| compound | symmetry | system | functional | remark | result |
|---|---|---|---|---|---|
| gaseous SeCl2 | - | name: selenium dichloride | B2GP-PLYP-D3(BJ)//ωB97X-D3(BJ) | not checked against measurements | vertical ionization energy 9.28 eV; adiabatic ionization energy 9.20 eV; vertical electron affinity 0.71 eV; anion vertical detachment energy 3.68 eV |
| Σ19 (532)[-111] symmetric tilt grain boundary in CsCl-type NiAl | - | - | DFT (r2SCAN) | may depend on the cell's size | shortest Al-Al distance 2.59 Å; shortest Al-Ni distance 2.33 Å; shortest Ni-Ni distance 2.50 Å |
| TeCl2⁻ formation by electron attachment to gas-phase TeCl3 with loss of a neutral chlorine atom | - | - | r2SCAN-D4//ωB97X-D3(BJ) | not checked against measurements | thermochemical threshold energy at 0 K -0.89 eV |
| Si-substituted ZnO (P63mc, Zn-site dopant fraction 1.39%, dopant density 5.9×10²⁰ cm⁻³) | - | periodic array of neutral dopants, at the undoped r2SCAN lattice | DFT (r2SCAN) | the same calculation in HSE06 missed its lab check | change from spin-orbit coupling in the optical effective mass (undoped host with as many electrons in rigid bands) 0.0 % |
| bare Mo(110) | - | reaction MoO2Cl2 → MoOCl2* + O* at a full inhibitor layer of phenol (bound by phenol → C6H5O* + ½ H2; 2.6 per nm²), 1.54 nm² cell, gas at 10 Pa | transition-state theory on r2SCAN+rVV10 | not checked against measurements; from a constrained structure, not a true saddle; the product can fall back, so it assumes a further step that takes 1 s; with estimated vibrations | log10 of the net rate per site in s⁻¹, ignoring competing reactions (250 °C) 0.1; log10 of the net rate per site in s⁻¹, ignoring competing reactions (400 °C) -3.1; log10 of the net rate per site in s⁻¹, ignoring competing reactions (550 °C) -5.1 |
| As2Se3 | C2/m | F on Se's site, on the 4i site with 3 As neighbours at a mean 2.64 Å | r2SCAN+rVV10 | - | Bader charge of the F atom (defect charge +1) -0.71 e; Bader charge of the F atom (defect charge -1) -0.73 e |
| Ta at the coincidence interface of Mo(110) with N-terminated wurtzite AlN(000-1) | - | one solute atom per 0.84 nm², matched at 6:5 surface cells, rotated by 19.5°, AlN strained by 1.4% and -0.6% | DFT (r2SCAN) | not checked against measurements; an idealized interface, with no sites tried inside the AlN; includes a transfer of charge that parted faces wouldn't have | free-surface segregation energy from a substitutional site in bulk Mo (negative if bound) (solute on the AlN fracture surface) -3.37 eV |
| scandium-doped zinc blende GaN, 41.7 at.% on the cation sublattice | - | stress-free, one quasi-random Ga28Sc20N48 cell | HSE06 on r2SCAN+rVV10 geometries | not checked against measurements | energy relative to the wurtzite phase 76.9 meV per formula unit |
| amorphous HfO2 surface with an OH density of 6.7 nm⁻² | - | reaction C4H9S* + H2O → BuSH + OH* at a full inhibitor layer of butanethiol (bound by BuSH + OH* → C4H9S* + H2O; 3.3 per nm²), 1.19 nm² cell | optB88-vdW//r2SCAN+rVV10 | r2SCAN+rVV10 missed its lab check on layers' densities and losses; from a constrained structure, not a true saddle; one patch of a glass that a learned potential made | activation barrier (from the adsorbed state) 0.77 eV; transition-state energy (relative to the separated reactants) 0.17 eV |
| amorphous SiO2 with 4.1 OH per nm² | - | reaction Ru(C6H6)(chd) → Ru(C6H6)* + chd (with further changes of bonds; Ru(C6H6)(chd) = (benzene)(1,3-cyclohexadiene)ruthenium), 1.45 nm² cell, gas at 10 Pa | transition-state theory on ωB97M-V//r2SCAN+rVV10 | r2SCAN+rVV10 missed its lab check on sticking probabilities; a lower path may exist; an upper limit; one patch of a glass that a learned potential made; other bonds change too; the adsorbed product is no minimum; the products lie above the transition state; the slab has a lower form | log10 of the net rate per site in s⁻¹, ignoring competing reactions (150 °C) -9.2; log10 of the net rate per site in s⁻¹, ignoring competing reactions (250 °C) -7.7; log10 of the net rate per site in s⁻¹, ignoring competing reactions (350 °C) -6.6; log10 of the net rate per site in s⁻¹, ignoring competing reactions (450 °C) -5.9 |
| interstitial O in amorphous Ga-Zn oxide (Ga:Zn = 2:1) | - | at a site where it rests at charge 0 as a peroxide ion, with O bonded to Ga at 2.06 Å, Ga at 2.22 Å, and O bonded to Ga at 1.95 Å, Ga at 2.08 Å | hybrid DFT (HSE06) | a learned potential made the glass; not checked against measurements, and a related check on crystals missed; a single hole may be bound too weakly; one site in one model | transition level below conduction band (0/-1) 1.24 eV; transition level below conduction band (-1/-2) 1.57 eV; transition level above valence band (0/-1) 1.65 eV; transition level above valence band (-1/-2) 1.32 eV |
| cyclo[CH2CHCHCHCHCH]* decomposition to C6H6* and adsorbed atomic hydrogen on the (10-11) surface of ruthenium | - | - | harmonic transition-state theory on r2SCAN+rVV10//rev-vdW-DF2 | the same calculation in rev-vdW-DF2 missed its lab check on barriers; the saddle is mainly another motion than the bond's breaking | log10 of the forward rate constant in s⁻¹ (200 °C) 10.6; log10 of the forward rate constant in s⁻¹ (300 °C) 10.9; log10 of the forward rate constant in s⁻¹ (400 °C) 11.1; log10 of the backward rate constant in s⁻¹ (300 °C, per site at unit coverages) 2.0 |